## polar orthorhombic (Pca21) ZrO2 with Ce on 6.25% of the cation sites, (111) film at 0% biaxial strain, one quasi-random Zr30Ce2O64 cell, uniform polarization reversal through the tetragonal structure
HSE06 on r²SCAN+rVV10 geometries results
remark: not checked against measurements
polarization reversal barrier: 32.5 meV per formula unit

## wurtzite AlN with 25% Lu on the cation sublattice, stress-free, one quasi-random Al36Lu12N48 cell, lowest unconstrained path found for polarization reversal in 48 formula units
HSE06 on r²SCAN+rVV10 geometries results
remark: not checked against measurements
polarization reversal barrier: 64.9 meV per formula unit

## wurtzite GaN with a Sc cation site fraction of 33.3% and every dopant column along c fully occupied, stress-free, Ga32Sc16N48 cell, lowest unconstrained path found for polarization reversal in 48 formula units
HSE06 on r²SCAN+rVV10 geometries results
remark: not checked against measurements
polarization reversal barrier: 83.8 meV per formula unit

## Li/Zr co-substituted wurtzite GaN with cation-site fractions of 4.17% Li and 8.33% Zr, stress-free, one quasi-random Ga42Zr4Li2N48 cell, uniform polarization reversal through the layered hexagonal structure
r2SCAN results
remark: not checked against measurements
polarization reversal barrier: 371.2 meV per formula unit
E_reversed − E_initial (dopants fixed in place): -0.3 meV per formula unit
½ΔP on switching, c-axis component: 128.3 μC cm⁻²

## polar orthorhombic (Pca21) ZrO₂ with Y on 6.25% of the cation sites and Ta on 6.25% of the cation sites, stress-free, one quasi-random Zr28Y2Ta2O64 cell, lowest unconstrained path found for polarization reversal in 32 formula units
r2SCAN results
remark: not checked against measurements
polarization reversal barrier: 30.3 meV per formula unit

## polar orthorhombic (Pca21) ZrO₂ with Ge on 6.25% of the cation sites, (001) film at -2% biaxial strain, one quasi-random Zr30Ge2O64 cell, uniform polarization reversal with oxygen crossing the cation planes, through Pbcm
PBEsol results
remark: not checked against measurements
polarization reversal barrier: 121.3 meV per formula unit
E_reversed − E_initial (dopants fixed in place): 0.4 meV per formula unit
½ΔP on switching, c-axis component: 73.4 μC cm⁻²

## polar orthorhombic (Pca21) ZrO₂ with Ti on 6.25% of the cation sites, (001) film at -3% biaxial strain, one quasi-random Zr30Ti2O64 cell, uniform polarization reversal with oxygen crossing the cation planes, through Pbcm
HSE06 on r²SCAN+rVV10 geometries results
remark: not checked against measurements
polarization reversal barrier: 105.9 meV per formula unit

## Ce-doped Pca21 ZrO₂, 12.5% of cation sites, with (100)-layered dopants occupying adjacent cation planes in sequence, stress-free, Zr28Ce4O64 cell, uniform polarization reversal through the tetragonal structure
PBEsol results
remark: not checked against measurements
polarization reversal barrier: 22.3 meV per formula unit
E_reversed − E_initial (dopants fixed in place): -0.1 meV per formula unit
½ΔP on switching, c-axis component: 50.0 μC cm⁻²

## Pca2_1 HfO₂:(La,Al) with 3.12% La and 3.12% Al on the cation sublattice and 1.56% charge-compensating V_O on the O sublattice, stress-free, one quasi-random Hf30LaAlO63 cell, uniform polarization reversal with the polar and spacer layers swapping roles
LDA results
remark: not checked against measurements; the band's highest image may be no saddle; another path to the same state is lower
polarization reversal barrier: 123.1 meV per formula unit

## polar orthorhombic (Pca21) HfO₂, (001) film at +1% biaxial strain, uniform polarization reversal through the tetragonal structure
r2SCAN results
remark: not checked against measurements
polarization reversal barrier: 85.0 meV per formula unit
½ΔP on switching, c-axis component: 48.4 μC cm⁻²

## polar orthorhombic (Pca21) Hf0.5Zr0.5O2 with In on 12.5% of the cation sites and compensating vacancies on 3.12% of the O sites, stress-free, one quasi-random Hf14Zr14In4O62 cell, uniform polarization reversal with the polar and spacer layers swapping roles
PBEsol results
remark: not checked against measurements
polarization reversal barrier: 42.3 meV per formula unit
E_reversed − E_initial (dopants fixed in place): 32.2 meV per formula unit
½ΔP on switching, c-axis component: 42.5 μC cm⁻²

## polar orthorhombic (Pca21) Hf₀.₅Zr₀.₅O₂ with Sr on 3.12% of the cation sites and compensating vacancies on 1.56% of the O sites, stress-free, one quasi-random Zr16Hf15SrO63 cell, lowest unconstrained path found for polarization reversal in 32 formula units
LDA results
remark: not checked against measurements
polarization reversal barrier: 37.8 meV per formula unit

## wurtzite-phase AlN, (0001) film at -2% biaxial strain, lowest unconstrained path found for polarization reversal in 48 formula units
HSE06 on r²SCAN+rVV10 geometries results
remark: not checked against measurements
polarization reversal barrier: 102.7 meV per formula unit

## polar orthorhombic (Pca21) Hf₀.₅Zr₀.₅O₂ with Ce on 18.8% of the cation sites, stress-free, one quasi-random Hf13Zr13Ce6O64 cell, lowest unconstrained path found for polarization reversal in 32 formula units
HSE06 on r²SCAN+rVV10 geometries results
remark: not checked against measurements
polarization reversal barrier: 20.0 meV per formula unit

## polar orthorhombic (Pca21) Hf₀.₅Zr₀.₅O₂ with Sc on 6.25% of the cation sites and compensating vacancies on 1.56% of the O sites, (111) film at 0% biaxial strain, one quasi-random Hf15Zr15Sc2O63 cell, uniform polarization reversal with oxygen crossing the cation planes, through Pbcm
r2SCAN results
remark: not checked against measurements
polarization reversal barrier: 161.1 meV per formula unit
E_reversed − E_initial (dopants fixed in place): 2.5 meV per formula unit
½ΔP on switching, c-axis component: 67.8 μC cm⁻²

## polar orthorhombic (Pca21) Hf₀.₅Zr₀.₅O₂ with Ca on 3.12% of the cation sites and compensating vacancies on 1.56% of the O sites, (001) film at -1% biaxial strain, one quasi-random Zr16Hf15CaO63 cell, lowest unconstrained path found for polarization reversal in 32 formula units
PBEsol results
remark: not checked against measurements
polarization reversal barrier: 29.8 meV per formula unit

## polar orthorhombic (Pca21) ZrO₂ with Ca on 3.12% of the cation sites and compensating vacancies on 1.56% of the O sites, (111) film at +2% biaxial strain, one quasi-random Zr31CaO63 cell, uniform polarization reversal with oxygen crossing the cation planes, through Pbcm
r2SCAN results
remark: not checked against measurements
polarization reversal barrier: 151.0 meV per formula unit
E_reversed − E_initial (dopants fixed in place): -1.7 meV per formula unit
½ΔP on switching, c-axis component: 71.2 μC cm⁻²

## Pca2_1 Hf₀.₅Zr₀.₅O₂:(Gd,Sc) with 6.25% Gd and 6.25% Sc on the cation sublattice and 3.12% charge-compensating V_O on the O sublattice, stress-free, one quasi-random Hf14Zr14Gd2Sc2O62 cell, uniform polarization reversal with the polar and spacer layers swapping roles
PBEsol results
remark: not checked against measurements; the polar phase is strongly distorted
polarization reversal barrier: 35.6 meV per formula unit
E_reversed − E_initial (dopants fixed in place): 34.2 meV per formula unit
½ΔP on switching, c-axis component: 34.0 μC cm⁻²

## wurtzite GaN with 45.8% Sc on the cation sublattice, stress-free, one quasi-random Ga26Sc22N48 cell, lowest unconstrained path found for polarization reversal in 48 formula units
HSE06 on r²SCAN+rVV10 geometries results
remark: not checked against measurements
polarization reversal barrier: 67.2 meV per formula unit

## polar orthorhombic (Pca21) ZrO₂ with Y on 6.25% of the cation sites and compensating vacancies on 1.56% of the O sites, (001) film at -1% biaxial strain, one quasi-random Zr30Y2O63 cell, uniform polarization reversal through the tetragonal structure
r2SCAN results
remark: not checked against measurements
polarization reversal barrier: 31.7 meV per formula unit
E_reversed − E_initial (dopants fixed in place): 15.2 meV per formula unit
½ΔP on switching, c-axis component: 49.3 μC cm⁻²

## polar orthorhombic (space group No. 29) HfO₂ with Sn on 6.25% of cation sites and uncompensated V_O on 3.12% of the O sublattice, stress-free, one quasi-random Hf30Sn2O62 cell, uniform polarization reversal with oxygen crossing the cation planes, through Pbcm
PBEsol results
remark: not checked against measurements
polarization reversal barrier: 142.5 meV per formula unit
E_reversed − E_initial (dopants fixed in place): 0.0 meV per formula unit
½ΔP on switching, c-axis component: 66.4 μC cm⁻²

## polar orthorhombic (Pca21) ZrO₂ with Y on 12.5% of the cation sites and Ta on 12.5% of the cation sites, stress-free, one quasi-random Zr24Y4Ta4O64 cell, uniform polarization reversal with oxygen crossing the cation planes, through Pbcm
r2SCAN results
remark: not checked against measurements
polarization reversal barrier: 135.7 meV per formula unit
E_reversed − E_initial (dopants fixed in place): 0.1 meV per formula unit
½ΔP on switching, c-axis component: 69.0 μC cm⁻²

## cation–anion codoped Pca2₁ Hf₀.₅Zr₀.₅O₂ (V on 6.25% of cation sites, N on 3.12% of anion sites), stress-free, one quasi-random Hf15Zr15V2O62N2 cell, uniform polarization reversal through the tetragonal structure
r2SCAN results
remark: not checked against measurements
polarization reversal barrier: 57.8 meV per formula unit
E_reversed − E_initial (dopants fixed in place): 12.6 meV per formula unit
½ΔP on switching, c-axis component: 47.1 μC cm⁻²

## wurtzite GaN with Zn on 8.33% of the cation sites and Ta on 4.17% of the cation sites, stress-free, one quasi-random Ga42Zn4Ta2N48 cell, uniform polarization reversal through the layered hexagonal structure
HSE06 on r²SCAN+rVV10 geometries results
remark: not checked against measurements
polarization reversal barrier: 415.2 meV per formula unit

## polar orthorhombic (Pca21) HfO₂ with In on 18.8% of the cation sites and compensating vacancies on 4.69% of the O sites, stress-free, one quasi-random Hf26In6O61 cell, uniform polarization reversal with oxygen crossing the cation planes, through Pbcm
PBEsol results
remark: not checked against measurements
polarization reversal barrier: 179.4 meV per formula unit
E_reversed − E_initial (dopants fixed in place): -1.3 meV per formula unit
½ΔP on switching, c-axis component: 71.1 μC cm⁻²

## cation–anion codoped Pca2₁ Hf₀.₅Zr₀.₅O₂ (Nb on 6.25% of cation sites, N on 3.12% of anion sites), stress-free, one quasi-random Hf15Zr15Nb2O62N2 cell, uniform polarization reversal through the tetragonal structure
LDA results
remark: not checked against measurements
polarization reversal barrier: 51.6 meV per formula unit
E_reversed − E_initial (dopants fixed in place): -2.6 meV per formula unit
½ΔP on switching, c-axis component: 56.3 μC cm⁻²

## cation–anion codoped Pca2₁ Hf₀.₅Zr₀.₅O₂ (Ga on 6.25% of cation sites, F on 3.12% of anion sites), stress-free, one quasi-random Hf15Zr15Ga2O62F2 cell, lowest unconstrained path found for polarization reversal in 32 formula units
r²SCAN+rVV10 results
remark: not checked against measurements
polarization reversal barrier: 44.3 meV per formula unit

## wurtzite GaN with 8.33% Lu on the cation sublattice, (0001) film at +3% biaxial strain, one quasi-random Ga44Lu4N48 cell, lowest unconstrained path found for polarization reversal in 48 formula units
PBEsol results
remark: not checked against measurements
polarization reversal barrier: 86.3 meV per formula unit

## Mg/Zr co-substituted wurtzite AlN with cation-site fractions of 12.5% Mg and 12.5% Zr, stress-free, one quasi-random Al36Mg6Zr6N48 cell, lowest unconstrained path found for polarization reversal in 48 formula units
r²SCAN+rVV10 results
remark: not checked against measurements
polarization reversal barrier: 65.8 meV per formula unit

## polar orthorhombic (Pca21) Hf₀.₅Zr₀.₅O₂ with La on 6.25% of the cation sites and compensating vacancies on 1.56% of the O sites, stress-free, one quasi-random Hf15Zr15La2O63 cell, uniform polarization reversal with oxygen crossing the cation planes, through Pbcm
LDA results
remark: not checked against measurements
polarization reversal barrier: 134.4 meV per formula unit
E_reversed − E_initial (dopants fixed in place): 4.7 meV per formula unit
½ΔP on switching, c-axis component: 65.4 μC cm⁻²

## polar orthorhombic (Pca21) Hf₀.₅Zr₀.₅O₂ with Gd on 12.5% of the cation sites and Nb on 12.5% of the cation sites, stress-free, one quasi-random Hf12Zr12Gd4Nb4O64 cell, lowest unconstrained path found for polarization reversal in 32 formula units
r²SCAN+rVV10 results
remark: not checked against measurements
polarization reversal barrier: 15.3 meV per formula unit

## polar orthorhombic (Pca21) ZrO2 with Ti on 12.5% of the cation sites, stress-free, one quasi-random Zr28Ti4O64 cell, uniform polarization reversal through the tetragonal structure
PBEsol results
remark: not checked against measurements
polarization reversal barrier: 38.4 meV per formula unit
E_reversed − E_initial (dopants fixed in place): 3.0 meV per formula unit
½ΔP on switching, c-axis component: 53.8 μC cm⁻²